Computed values

Mg$_6$BiSb$_3$ (Cm) by PBEsol → ρ 4.558 g/cm³, mean NN distance 2.881 Å, a 16.47 Å, b 4.583 Å, cell length c 7.923 Å, β angle of the conventional unit cell 118.7 deg
BaAg$_2$S$_2$ (I4/mmm) by PBE → harmonic average of the effective mass of holes over crystal directions 0.937 m_e
rock-salt NaF (Fm-3m), -2% uniaxial strain along [110] by r2SCAN+D4 → electron band mass 0.57 m_e
Au$_2$AgIn (P3m1) by PBE (remark: doubtful: it includes the strain energy of another functional's geometry) → ΔE$_f$ 0.0 eV atom⁻¹